First-principles data

lithium manganese tin selenide (Li2MnSnSe4) (space group I-4, No. 82), Se(i)^0 defect, 32-atom supercell, elemental reference states
functional: r²SCAN+rVV10
remark: doubtful: it includes the strain energy of another functional's geometry
defect formation enthalpy ΔHf: 1.34 eV

ZnCd2SSe2 (space group P3m1, No. 156), V(S)^0 defect (next to 1 Cd and 3 Zn), 36-atom supercell, elemental reference states
functional: PET-OMat-S (machine-learned potential)
defect formation enthalpy ΔHf: 2.55 eV

thallium mercury indium chloride (TlHgInCl6) (space group P312, No. 149), Li(i)^0 defect, 27-atom supercell, elemental reference states
functional: DFT (r2SCAN)
remark: doubtful
defect formation enthalpy ΔHf: -1.45 eV

MgAu6 (space group P4/mmm), neutral Au vacancy (8-fold site), 28-atom cell, Mg-rich
functional: hybrid DFT (HSE06)
remark: doubtful: it includes the strain energy of another functional's geometry
defect formation enthalpy ΔHf: 0.59 eV

zirconium tantalum tungsten carbide (Zr3Ta2WC6) (space group P1, No. 1), C(i)^0 defect, 36-atom supercell, elemental reference states
functional: DFT (PBEsol)
defect formation enthalpy ΔHf: 4.33 eV

intermetallic Ta3W2Mo3 (space group R-3m, No. 166), V(Ta)^0 defect, 32-atom supercell, elemental reference states
functional: MACE-MPA-0 (machine-learned potential)
defect formation enthalpy ΔHf: 4.44 eV

Ga3In4P6As (space group Cm, No. 8), V(In)^0 defect (site 2 of 4), 42-atom supercell, elemental reference states
functional: hybrid DFT (HSE06)
remark: doubtful: it includes the strain energy of another functional's geometry
defect formation enthalpy ΔHf: 3.43 eV

Ni5GeAs (space group P4/mmm, No. 123), V(Ge)^0 defect, 28-atom supercell, elemental reference states
functional: DFT (PBEsol)
defect formation enthalpy ΔHf: 2.96 eV

tin zinc oxide (Sn2ZnO3) (space group Pmn21, No. 31), V(Zn)^0 defect, 24-atom supercell, elemental reference states
functional: MACE-MPA-0 (machine-learned potential)
remark: doubtful: it includes the strain energy of another functional's geometry
defect formation enthalpy ΔHf: 1.38 eV

Mo4NiCuAl10 (space group Pmmm), neutral Al vacancy (next to 8 Al and 4 Mo), 32-atom cell, from the pure elements
functional: r²SCAN+rVV10
defect formation enthalpy ΔHf: 2.42 eV

Mg2NiAg (space group P4/mmm), neutral Ag-on-Ni antisite, 32-atom cell, from the pure elements
functional: DFT (PBEsol)
defect formation enthalpy ΔHf: -0.08 eV

GaBP2 (space group Pm, No. 6), Ga(i)^0 defect, 24-atom supercell, elemental reference states
functional: PBEsol+D3(BJ)
remark: doubtful: it includes the strain energy of another functional's geometry
defect formation enthalpy ΔHf: 3.75 eV

CaCsSbCl6 (space group P312, No. 149), O(i)^0 defect, 27-atom supercell, elemental reference states
functional: hybrid DFT (HSE06)
defect formation enthalpy ΔHf: 0.72 eV

indium tin telluride (In2SnTe) (space group I-42d, No. 122), Sn(Te)^0 defect, 32-atom supercell, elemental reference states
functional: SCAN+rVV10
remark: doubtful: it includes the strain energy of another functional's geometry
defect formation enthalpy ΔHf: 1.04 eV

Ba3ScNb2O9 (space group P-3m1), neutral Ba vacancy (site 1 of 2), 30-atom cell, from the pure elements
functional: optPBE-vdW
remark: doubtful: it includes the strain energy of another functional's geometry
defect formation enthalpy ΔHf: 3.52 eV

MnHgSe2 (space group P63/mmc), neutral Mn vacancy, 32-atom cell, from the pure elements
functional: r²SCAN+rVV10
defect formation enthalpy ΔHf: 3.94 eV